near-interface trivalent germanium (two Ge back bonds, one O back bond), GeO2 on Ge(001), 0.9 Å into the Ge from interface 1, total charge 0, reaction: Ge• + HF → Ge-F + H by r2SCAN+rVV10 (remark: one path at one site in one model; an end point may not be fully relaxed; the path dips below its start; not checked against measurements) => initial-state energy relative to the isolated neutral dangling bond and gas-phase HF -0.32 eV